crystal, symmetry, case, theory, result
ordered AlP0.5As0.5, "P1, triclinic", "As-site S (site 4 of 4), 1-in-8 replacement", DFT-r2SCAN, substitutional energy 0.4 eV
D024 TiPd3, "P63/mmc, hexagonal", "Pd-site Au (site 1 of 2), doped with 8.33% gold", optB86b-vdW, N(E) within ~0.4 eV of EF 0.719 states/eV per atom